{"formula": "HfSiO4", "sg": "I41/amd", "case": "La on Hf's site next to Y on Hf's site, charge 0, spin 1, about C1 symmetry", "xc": "PBEsol on HSE06 geometries", "remark": "the defect's images may have set the spin's place", "net spin on all the Hf atoms [electrons]": -0.02, "net spin on all the La atoms [electrons]": 0.03, "net spin on all the O atoms [electrons]": 2.01, "net spin on all the Si atoms [electrons]": -0.02, "net spin on all the Y atoms [electrons]": 0.00}